Compound & Symmetry & System & Method & Remark & Result \\
\hline
CsRbPdCl6 & F-43m & - & LDA+SOC & doubtful & hole effective mass mh* harmonically averaged over directions 1.678 m_e \\
CoCuSi2 & - & film, in (010) orientation,, about 11 Å thick (on the ordered crystal's own axes), with Ag for the outermost Cu & PBEsol & - & work function Φ 3.7 eV \\